HISS run on Sn₆GeSi₅ (space group Pm, monoclinic), Si-site Sb (SbSi) (site 3 of 5), 1 in 10 finished: DOS near EF (about ±0.4 eV) = 0.132 states/eV per atom
r²SCAN run on MgAuO2 (space group Cmmm) finished: DOS near EF (about ±0.4 eV) = 0.240 states/eV per atom, Hill shear modulus = 59.34 GPa, VRH-averaged elastic modulus E = 157.5 GPa, Hill-averaged Poisson ratio = 0.327, polycrystalline P-wave velocity = 5.127 km s⁻¹, transverse elastic wave velocity in the polycrystal = 2.599 km s⁻¹
r²SCAN run on Sc₂C (space group P3̄m1, trigonal), Sc-site Co (CoSc), 1 in 18 finished: DOS near EF (about ±0.4 eV) = 0.691 states/eV per atom
GGA-PBEsol run on LaNiIn (space group P31m, trigonal), In-site Mg (MgIn), 1 in 9 finished: DOS near EF (about ±0.4 eV) = 0.721 states/eV per atom